Calculated properties

## K$_2$AgSb$_3$O$_9$ (Pn-3), O-site vacancy (V$_{O}$), 12f site at (0.61, 0.25, 0.25)
r2SCAN with HSE06 band edges results
remark: further charges may be stable
zero phonon line (hole capture at charge +1): 1.49 eV
relaxation energy (hole capture at charge +1): 1.19 eV
mean phonon energy (hole capture at charge +1): 43 meV
lower bound on the Huang Rhys factor (hole capture at charge +1): 27.6
classical barrier to nonradiative capture (hole capture at charge +1): 0.02 eV

## 8H-SiC (P63mc), C vacancy, site 2b at 1/3 2/3 0.22
r2SCAN with HSE06 band edges results
zero phonon line (hole capture at charge +1): 1.67 eV
relaxation energy (hole capture at charge +1): 0.55 eV
mean phonon energy (hole capture at charge +1): 67 meV
lower bound on the Huang Rhys factor (hole capture at charge +1): 8.2
classical barrier to nonradiative capture (hole capture at charge +1): 0.57 eV
emission peak if radiative (hole capture at charge +1): 1.12 eV